compound & space group & method & reflectance (λ = 450 nm) [%] & reflectance (λ = 550 nm) [%] & reflectance (λ = 633 nm) [%] & reflectance (λ = 650 nm) [%] \\
\hline
SrRh$_2$Cu$_4$ & I4/mmm, no. 139 & DFT (r2SCAN) & 53 & 55 & 57 & 58 \\
V2Cr2C3 & C2/m & DFT (r2SCAN) & 48 & 50 & 53 & 54 \\